Calculated properties

Within PBEsol, an NbOI2-type monolayer of TaOFCl (F above, Cl below) (relaxed from a polar start) (remark: not checked against measurements; it has no polar well) is found to have a VBM energy with the top-side vacuum level set to zero of -5.978 eV and an energy of the conduction band bottom with the top-side vacuum level set to zero of -5.538 eV.

a parallel bilayer of CdBr2 in AbC AbC stacking (sites lettered from the bottom, anions in capitals) was studied in rev-vdW-DF2 with spin-orbit coupling (remark: not checked against measurements), where its VBM at Γ relative to the vacuum level above equals -7.150 eV, its layer-projected weight of the valence band maximum (VBM) on layer 1 from the bottom equals 50 %, its layer-projected weight of the valence band maximum (VBM) on layer 2 from the bottom equals 50 %, its Γ-point CB edge position vs. top vacuum level equals -4.400 eV, its CBM weight on layer 1 from the bottom equals 50 % and its CBM weight on layer 2 from the bottom equals 50 %.